Calculations on the (100) surface of RbNa2TaSe4 [I-42m] (15.1 Å film) with LDA (remark: doubtful: it includes the strain energy of another functional's geometry) yield a surface energy γ of 0.2 J/m2. Calculations on a CaNi2Ga2(100) slab [I4/mmm] (8.1 Å thin film) with rMS-RPBEl (remark: doubtful: it includes the strain energy of another functional's geometry) yield a surface energy γ of 1.1 J/m2. With PET-OMAD-S (machine-learned potential), we obtain for the (0001) surface of Pd2AuSn4 [R-3m] (9.2 Å film) a surface energy γ of 0.9 J/m2. Calculations on a PbHfO3(010) slab [P2_1/m] (5.1 Å thin film) with PET-MAD-S 1.6 (machine-learned potential) yield a surface energy γ of 1.0 J/m2. Calculations on a Ti2Au2C(11-20) slab [R-3m] (10.6 Å thin film) with LDA (remark: doubtful: it includes the strain energy of another functional's geometry) yield a surface energy γ of 2.4 J/m2. Calculations on a mu-W6Fe7(10-11) slab (4.0 Å thin film) with GGA-PBEsol yield a surface energy γ of 3.8 J/m2. Calculations on a Cd2ZnSeTe2(010) slab [Cm] (4.4 Å thin film) with MACE-MPA-0 (machine-learned potential) yield a surface energy γ of 0.2 J/m2. Calculations on a RuIr4(100) slab [I4/m] (6.0 Å thin film) with HSE06 (remark: doubtful: it includes the strain energy of another functional's geometry) yield a surface energy γ of 3.8 J/m2. Calculations on a TaRhAl2(110) slab [P4/mmm] (4.1 Å thin film) with SOGGA (remark: doubtful: it includes the strain energy of another functional's geometry) yield a surface energy γ of 2.2 J/m2. With WC, we obtain for a HfTa4Si3(100) slab [I4/mcm] (10.0 Å thin film) (remark: doubtful: it includes the strain energy of another functional's geometry) a surface energy γ of 2.8 J/m2. Calculations on a MnFe3Co2(010) slab [Cmmm] (11.9 Å thin film) with GGA-PBEsol yield a surface energy γ of 2.8 J/m2. With r2SCAN+SOC, we obtain for the (100) surface of Pb3Sn2SeTe4 [I4/mmm] (6.7 Å film) (remark: doubtful: it includes the strain energy of another functional's geometry) a surface energy γ of 0.4 J/m2.